First-principles data

crystal, space group, system, functional, "calculated direct gap Eg,dir [eV]"
Ge2Pb5S5Se2, "R3m, #160", lattice parameters set to Pb5Sn2S5Se2 values, SCAN+rVV10, 0.787